Formula	Case	Theory	Remark	Activation energy for reaction out of the adsorbed state from the Arrhenius equation at 250 °C [eV]	log10 of the first-order pre-exponential factor for reaction of the adsorbed species in s⁻¹ at 250 °C	log10 of the forward rate constant from the adsorbed state (s⁻¹) at 250 °C	log10 of the reaction probability per surface collision at 250 °C
amorphous SiO2 surface bearing 4.1 OH groups per nm²	reaction O-H* + Ru(dmpd)2 → O-Ru(dmpd)* + Hdmpd (Ru(dmpd)2 = bis(2,4-dimethylpentadienyl)ruthenium) at a full inhibitor layer of (dimethylamino)trimethylsilane (bound by SiMe3(NMe2) + H* → SiC3H9* + C2H7N; 2.8 per nm²), 1.45 nm² cell, gas at 10 Pa	transition-state theory on r2SCAN+rVV10	not checked against measurements; from a constrained structure, not a true saddle; one patch of a glass that a learned potential made; the slab has a lower form; with estimated vibrations	3.20	13.5	-17.3	-31.6